[DFT-HSE06] CoPdAu2Ni3 in Imm2 (remark: doubtful: it includes the strain energy of another functional's geometry): energy of mixing from CoPd3Ni3 and CoAu3Ni3 in the Imm2 structure = 18.94 meV/atom